golden rule with model ε(q) on k·p from HSE with spin-orbit coupling, exact exchange interpolated by composition gives Ga3InAs3P at +2% strain a log10 of the direct Auger recombination coefficient for holes of -28.81 cm⁶/s. golden rule with model ε(q) on k·p from HSE with spin-orbit coupling, exact exchange interpolated by composition predicts that GaIn$_3$Sb$_4$ strained by −0.5% has a log10 of the direct Auger recombination coefficient for holes of -26.39 cm⁶/s.